CSe$_{2}$ (Cmce) | rev-vdW-DF2 | median photon energy hν for optical transitions 3.186 eV
In2PbF4 (I4/mmm) | G0W0+BSE | median photon energy hν for optical transitions 4.176 eV
Zn$_{2}$Cd$_{2}$MgO$_{5}$ (F222) | PBEsol | median photon energy hν for optical transitions 3.867 eV
CO$_{2}$ (R$\bar{3}$m) | mTASK | median photon energy hν for optical transitions 11.37 eV
InGeP (P3m1), lattice parameters set to AlGeP values | HSE06+BSE | median photon energy hν for optical transitions 4.328 eV
CdNa$_{2}$Br$_{4}$ (Cmmm) | HSE06+BSE | median photon energy hν for optical transitions 7.287 eV
WSBr$_{4}$ (P$\bar{1}$) | r2SCAN+rVV10 | median photon energy hν for optical transitions 3.851 eV
CdO (P3m1) | AK13 | median photon energy hν for optical transitions 5.819 eV
ScYC$_{3}$N$_{6}$ (Cm) | TASK | median photon energy hν for optical transitions 7.617 eV
cubic GeTe (Fm$\bar{3}$m) | LDA | median photon energy hν for optical transitions 1.126 eV
Sn$_{3}$P$_{4}$ (P$\bar{4}$3m), +1.6% biaxial (111) strain at constant perpendicular cell length | HSE06+BSE | median photon energy hν for optical transitions 3.614 eV
Sb2STe2 (P2/m), +2% uniaxial strain along [010], other dimensions held | r2SCAN+D3(BJ) | median photon energy hν for optical transitions 1.856 eV | energy relative to the unstrained structure 2.886 meV atom⁻¹ | tension-positive uniaxial stress 1.540 GPa